{"compound": "Mo3Ru2Ni", "space_group": "P-6m2, No. 187", "method": "DFT-PBEsol", "C33 [GPa]": 503.2, "C44 [GPa]": 114.7, "Poisson's ratio from the Hill-averaged bulk and shear moduli": 0.323, "longitudinal wave speed cL in a polycrystal [km/s]": 6.305, "shear sound speed (polycrystalline) [km/s]": 3.223, "elastic-constant Debye temperature TD [K]": 447.3}
{"compound": "alpha-Ta3Ge", "system": "constrained to the Ta3Si lattice", "method": "DFT-PBEsol", "C33 [GPa]": 391.6, "C44 [GPa]": 76.20, "Poisson's ratio from the Hill-averaged bulk and shear moduli": 0.339, "longitudinal wave speed cL in a polycrystal [km/s]": 4.759, "shear sound speed (polycrystalline) [km/s]": 2.350, "elastic-constant Debye temperature TD [K]": 308.1}
{"compound": "Mg3Al2O6", "space_group": "R3m, No. 160", "method": "DFT-r2SCAN", "C33 [GPa]": 296.6, "C44 [GPa]": 57.78, "Poisson's ratio from the Hill-averaged bulk and shear moduli": 0.341, "longitudinal wave speed cL in a polycrystal [km/s]": 8.762, "shear sound speed (polycrystalline) [km/s]": 4.305, "elastic-constant Debye temperature TD [K]": 658.8}
{"compound": "CoGe4", "space_group": "P3121", "method": "DFT-PBEsol", "C33 [GPa]": 217.5, "C44 [GPa]": 62.37, "Poisson's ratio from the Hill-averaged bulk and shear moduli": 0.271, "longitudinal wave speed cL in a polycrystal [km/s]": 5.031, "shear sound speed (polycrystalline) [km/s]": 2.819, "elastic-constant Debye temperature TD [K]": 371.6}
{"compound": "Pd5Pt", "space_group": "P-62m, No. 189", "method": "DFT-PBEsol", "C33 [GPa]": 316.5, "C44 [GPa]": 34.38, "Poisson's ratio from the Hill-averaged bulk and shear moduli": 0.394, "longitudinal wave speed cL in a polycrystal [km/s]": 4.532, "shear sound speed (polycrystalline) [km/s]": 1.894, "elastic-constant Debye temperature TD [K]": 260.5}
{"compound": "Se7O6F30", "space_group": "R-3, No. 148", "method": "rVV10", "C33 [GPa]": 42.72, "C44 [GPa]": 4.74, "Poisson's ratio from the Hill-averaged bulk and shear moduli": 0.267}
{"compound": "CaZn2O3", "space_group": "I-4m2, No. 119", "method": "DFT-PBEsol", "C33 [GPa]": 117.9, "C44 [GPa]": 26.05, "Poisson's ratio from the Hill-averaged bulk and shear moduli": 0.403, "longitudinal wave speed cL in a polycrystal [km/s]": 5.740, "shear sound speed (polycrystalline) [km/s]": 2.319, "elastic-constant Debye temperature TD [K]": 329.2}
{"compound": "COTe", "space_group": "R3m", "method": "vdW-DF3-opt1", "C33 [GPa]": 38.84, "C44 [GPa]": 3.65, "Poisson's ratio from the Hill-averaged bulk and shear moduli": 0.242}